DFT results

Within r2SCAN meta-GGA, triclinic ScGa24B7N32 (space group No. 1) (without spin polarization) is found to have a volumetric mass density of 5.58 g/cm3 and a cohesive energy (E_coh) of 4.84 eV/atom.